[HSE06 hybrid DFT] hexagonal La2O3 (P-3m1), point defect Zn_La, charge +1, spin 1, about Cs symmetry, nucleus: La with 7 O at 2.34 to 2.77 Å, 2.76 Å from the atom with the most spin (remark: a lower, rearranged state exists; the isotropic part lacks core polarization): principal ¹³⁹La hyperfine coupling of smallest magnitude = -9.21 MHz, principal ¹³⁹La hyperfine coupling of second-largest magnitude = -11.4 MHz, ¹³⁹La A-tensor principal component (largest in magnitude) = -12.1 MHz